Computed values

1. alpha-GaN, iron-germanium pair (Fe_Ga–Ge_Ga), charge 0, spin 2, about C1 symmetry, nucleus: Ga with 4 N at 1.91 to 1.96 Å, 3.19 Å from the atom with the most spin: r2SCAN on HSE06 geometries (remark: the isotropic part lacks core polarization; in a test radical the isotropic part was over 25% off the all-electron value) gallium-69 contact hyperfine constant 9.77 MHz, dipolar hyperfine coupling T(⁶⁹Ga) (A∥ = A_iso + 2T) 0.77 MHz
2. monoclinic Ga2O3, indium-vacancy pair (In_Ga–V_O), charge +1, spin 1/2, on the Ga site with 4 O at a mean 1.84 Å and the O site with 3 Ga at a mean 1.91 Å, about Cs symmetry, nucleus: Ga with 4 O at 1.82 to 1.92 Å, 5.6 Å from the atom with the most spin: DD-PBE0 on HSE06 geometries (remark: this charge is never the stable one; the isotropic part lacks core polarization) gallium-69 contact hyperfine constant 26.3 MHz, dipolar hyperfine coupling T(⁶⁹Ga) (A∥ = A_iso + 2T) 0.90 MHz